Computed values

Crystal & Case & Functional & Remark & Result \\
\hline
bare Ru(0001) surface & reaction Ta(NMe2)5 → C10H29N5Ta* + H* (by C-H scission; Ta(NMe2)5 = pentakis(dimethylamido)tantalum) at a full inhibitor layer of butanethiol (bound by BuSH → C4H9S* + ½ H2; 5.7 per nm²), less one molecule per cell,, supercell area 1.57 nm², p$_{gas}$ = 10 Pa & transition-state theory on optB88-vdW//r²SCAN+rVV10 & not checked against measurements; from a constrained structure, not a true saddle; the final products' energy is unknown; with estimated vibrations & log10 of the net rate per site in s⁻¹, ignoring competing reactions (150 °C) -49.0; log10 of the net rate per site in s⁻¹, ignoring competing reactions (250 °C) -40.9; log10 of the net rate per site in s⁻¹, ignoring competing reactions (350 °C) -35.3 \\
amorphous SiO2 with 4.1 OH per nm² & reaction O-H* + AlMe3 → O-AlMe2* + CH4 (AlMe3 = trimethylaluminium) at a full inhibitor layer of acetic acid (bound by AcOH + OH* → C2H3O2* + H2O; 3.4 per nm²), 1.45 nm² cell, gas at 10 Pa & transition-state theory on ωB97M-V//r²SCAN+rVV10 & not checked against measurements; one patch of a glass that a learned potential made; the slab has a lower form; with estimated vibrations & log10 of the net rate per site in s⁻¹, ignoring competing reactions (150 °C) -1.2; log10 of the net rate per site in s⁻¹, ignoring competing reactions (250 °C) -1.1; log10 of the net rate per site in s⁻¹, ignoring competing reactions (350 °C) -1.1 \\
bare W(110) & reaction [S]* + Mo(CO)6 → [S]Mo(CO)5* + CO at a full inhibitor layer of benzenethiol (bound by PhSH → C6H5* + S* + ½ H2; 2.0 per nm²), 1.48 nm² cell, gas at 10 Pa & transition-state theory on optB88-vdW//r²SCAN+rVV10 & not checked against measurements; from a constrained structure, not a true saddle; with estimated vibrations & log10 of the net rate per site in s⁻¹, ignoring competing reactions (150 °C) 0.7; log10 of the net rate per site in s⁻¹, ignoring competing reactions (250 °C) 0.1; log10 of the net rate per site in s⁻¹, ignoring competing reactions (350 °C) 0.4 \\
a-Al$_2$O$_3$ with an OH site density of 7.2 sites/nm² & reaction Zr(NMe2)4 → Zr(NMe2)3* + NMe2* (Zr(NMe2)4 = tetrakis(dimethylamido)zirconium), supercell area 1.11 nm², p$_{gas}$ = 10 Pa & transition-state theory on HSE06-D3(BJ)//r²SCAN+rVV10 & r2SCAN+rVV10 missed its lab check on sticking probabilities; crowded by its periodic images; includes a surface proton's move; one patch of a glass that a learned potential made; other bonds change too; the product can fall back, so it assumes a further step that takes 1 s; the saddle may be that of another motion; the slab has a lower form; with estimated vibrations & log10 of the net rate per site in s⁻¹, ignoring competing reactions (150 °C) -9.6; log10 of the net rate per site in s⁻¹, ignoring competing reactions (250 °C) -8.6; log10 of the net rate per site in s⁻¹, ignoring competing reactions (350 °C) -10.5; log10 of the net rate per site in s⁻¹, ignoring competing reactions (450 °C) -12.0 \\